Simulation summary

orthorhombic Ti2CaO4 (Cmcm, #63) was studied in r2SCAN meta-GGA, where its width of the transparency window above the lowest plasmon equals 2.28 eV, its hyperbolic bandwidth equals 1.22 eV, its C* (CIE L*C*h) equals 17, its CIELAB L* equals 62, its color coordinate a* equals 5 and its colour coordinate b* equals 16.
Within r²SCAN+rVV10, a (0001)-oriented rhombohedral ClO3F surface (R3m, #160) is found to have a surface energy σ of 0.09 J m⁻².
cubic Sc3CCl3 (I4_132, #214) was studied in r2SCAN meta-GGA, where its root mean square Fermi velocity equals 2.56 10⁵ m/s, its plasma frequency along the a axis equals 1.80 eV, its ωp,b equals 1.80 eV and its c-axis plasma frequency equals 1.80 eV.
trigonal BeMg2TeSe2 (P3m1, #156) was studied in G0W0 with spin-orbit coupling, where its computed band gap equals 3.66 eV.